Sn₂Ge₃SiN₈ (Cm), +1% biaxial strain in the (001) plane by PET-OMAD-S (machine-learned potential) → lowest ω_opt(Γ) (< 0 if imaginary) 123.0 cm⁻¹